Computed values

CrB-type yttrium monosilicide (space group #63) | PBEsol | mean atomic volume 21.1 Å^3/atom